GGA-PBE gives a 2D form of GeSSe (in the SnSSe lattice) (remark: doubtful) an ionisation energy of 6.67 eV.
PBE0@PBE gives a sheet of SnSb2Te4 (+3% uniaxial strain in its plane, at right angles to a shortest lattice vector) an ionisation energy of 5.23 eV.
DFT-LDA gives a 2D form of molybdenum disulfide an ionisation energy of 6.23 eV.
LAK gives a 2D form of BiSrS2F an ionisation energy of 5.43 eV.